Computed values

alpha-Al2O3, substitutional fluorine on the oxygen site next to an aluminum vacancy defect, charge 0, spin 1, about C1 symmetry, nucleus: Al with 6 O at 1.84 to 2.00 Å, 1.87 Å from the atom with the most spin; r²SCAN on HSE06 geometries (remark: the isotropic part lacks core polarization); isotropic ²⁷Al HFCC: -9.78 MHz; axial hyperfine coupling constant b of ²⁷Al with A∥ = a + 2b: 0.46 MHz